β-Si3N4 (P63/m), interstitial H next to interstitial O, net spin 0 μB at charge +1 and 1 μB at charge 0; DFT-r2SCAN (remark: one charge is never the lowest (negative U)); mass-weighted displacement ΔQ between the charge states (+1/0): 2.98 amu^½ Å; largest displacement of an atom between the charge states (+1/0): 0.48 Å